DFT-LDA run on Zr3TeSe2 (space group No. 155) (remark: doubtful: it includes the strain energy of another functional's geometry) finished: E_mix (ref. ZrTe and ZrSe, both P-6m2) = 49.21 meV atom⁻¹